Calculated properties

G0W0@ωB97X-D3(BJ)//ωB97X-D3(BJ) run on gaseous SnCl3(OMe), name: trichloro(methoxo)tin (remark: not checked against measurements) finished: binding energy of occupied level 8 (counted from the highest, with levels of like energy grouped) = 16.0 eV, binding energy of occupied level 9 (counted from the highest, with levels of like energy grouped) = 16.1 eV, binding energy of occupied level 10 (counted from the highest, with levels of like energy grouped) = 17.8 eV, binding energy of occupied level 11 (counted from the highest, with levels of like energy grouped) = 22.7 eV, binding energy of occupied level 12 (counted from the highest, with levels of like energy grouped) = 25.3 eV, binding energy of occupied level 13 (counted from the highest, with levels of like energy grouped) = 26.0 eV
rev-vdW-DF2 run on Ir(acac)(CO)₂* → Ir(CH₃C(O)CC(CH₃)O)(CO)₂* + H* on Ir(111) with 15.5 preadsorbed Zn atoms per nm², 1.61 nm² cell, acac: acetylacetonate (remark: this method missed its lab check on clean surfaces' barriers) finished: activation barrier from the adsorbed reactant = 2.87 eV, energy of the transition state relative to the gas-phase reactant = 1.99 eV
harmonic transition-state theory on r2SCAN+rVV10//rev-vdW-DF2 run on reaction Mo(N(CH₃)₂)4* → Mo(N(CH₃)₂)3* + N(CH₃)₂* on Mo(110) precovered with 14.3 Al per nm², 1.75 nm² cell (remark: the same calculation in rev-vdW-DF2 missed its lab check on clean surfaces' barriers; the path may rise further; only an estimate, as no saddle converged; may be too fast, as any rise to the separated fragments isn't counted) finished: log10 of the forward rate constant in s⁻¹ (200 °C) = 6.8, log10 of the forward rate constant in s⁻¹ (300 °C) = 7.7, log10 of the forward rate constant in s⁻¹ (400 °C) = 8.4, log10 of the reaction probability per collision from the gas (300 °C) = -0.9
PBEsol + harmonic transition-state theory on rescaled r2SCAN geometries and vibrations run on TaSi₂ (space group P6₂22), interstitial Cl diffusion, in the fastest direction, within the (001) plane, under 1 bar each of HCl and H2, as if the solution stayed dilute and no compound formed (remark: not checked against measurements; one saddle of the network is mostly a move of host atoms, with an assumed prefactor) finished: log10 of the permeability in atoms/(m s) (100 °C) = -92.5, log10 of the permeability in atoms/(m s) (400 °C) = -43.6, log10 of the permeability in atoms/(m s) (800 °C) = -20.8
r2SCAN+rVV10 run on terbium-doped Hf₀.₅Zr₀.₅O₂, monoclinic P21/c polymorph, 6.25% cation-site substitution, 1.56% of O sites vacant as compensation, stress-free, one quasi-random Hf15Zr15Tb2O63 cell finished: density = 7.919 g/cm³, effective polar phonon frequency = 343 cm-1
harmonic transition-state theory on optB88-vdW//rev-vdW-DF2 run on dissociation of adsorbed HI into adsorbed H and I on Rh(111) with 3.0 preadsorbed PF₃ per nm², 1.01 nm² cell (remark: the same calculation in rev-vdW-DF2 missed its lab check on clean surfaces' barriers; any barrier to entering the layer is left out; the saddle is mainly another motion than the bond's breaking) finished: log10 of the reaction probability per collision from the gas (300 °C, if the layer doesn't block it) = 0.0
RPBE + harmonic transition-state theory on rescaled r2SCAN geometries and vibrations run on CoAl (space group Pm-3m), interstitial P diffusion, under 1 bar of P2, as if the solution stayed dilute and no compound formed (remark: not checked against measurements; run without spin, though r2SCAN would give the crystal moments; the small cell strains the interstitial, raising its energy; the small cell strains the saddle, raising its energy) finished: log10 of the permeability in atoms/(m s) (100 °C) = -47.6, log10 of the permeability in atoms/(m s) (400 °C) = -18.6, log10 of the permeability in atoms/(m s) (800 °C) = -5.2
HSE06 on r2SCAN geometries run on amorphous In-Ga-Zn oxide (In:Ga:Zn = 1:2:1), O atom (bonded to 1 Ga and 3 Zn; 3.26 Å from the defect) at an O vacancy (charge 0; the missing O was bonded to 2 Ga and 2 Zn; nearest metals Ga at 1.3 Å, Zn at 1.8 Å, Zn at 2.0 Å, Ga at 2.4 Å and Ga at 3.2 Å) (remark: such values missed their lab check; a learned potential made the glass; includes a lasting rearrangement of the glass) finished: quadrupole coupling C_Q of ¹⁷O = -3.17 MHz
r2SCAN+rVV10 run on amorphous SiO₂ surface with an F coverage of 4.1 nm⁻², ligand transfer F* + Al(C2H5)3 → C2H5* + AlF(C2H5)2, which hands C2H5 to a top Si atom (originally bonded to 3 O and 1 F), 1.45 nm² cell (remark: one patch of a glass that a learned potential made; the surface is metastable, as it has a lower form) finished: length of the new C-Si bond in the product = 1.83 Å
DFT-r2SCAN run on C_O with added H near the a-Al₂O₃/a-InGa₃Zn₂O₈ interface, 1.0 Å into the amorphous InGa3Zn2O8 from interface 1 (remark: one site in one model; shallow levels aren't counted; the passivant doesn't stay bonded at the defect; includes a wider rearrangement of the stack; its depth differs with its charge) finished: stable charge across the gap of amorphous InGa3Zn2O8 = 7 e
RPBE ΔSCF on r2SCAN+rVV10 geometries run on clean (110) surface of tantalum, O atom (bonded to C, and to 3 Ta of the surface; one of 4 alike) of intact adsorbed Mo(CO)6, coverage 0.81 per nm² (remark: not checked against measurements) finished: core-level O 1s binding-energy shift (relative to O bonded to C in gaseous hexacarbonylmolybdenum, after adding the adsorbate-free surface's work function) = -2.70 eV
PBEsol on HSE06 geometries run on HfZrO4 (space group Pc), Si on Hf's site next to interstitial O, polar orthorhombic phase, Hf and Zr in alternate (001) planes, charge +1, spin 1/2, about C1 symmetry, nucleus: Zr with 7 O at 2.03 to 2.31 Å, 2.91 Å from the atom with the most spin (remark: this charge is never the stable one; the isotropic part lacks core polarization) finished: axial ⁹¹Zr hyperfine coupling b (A∥ = a + 2b) = -1.79 MHz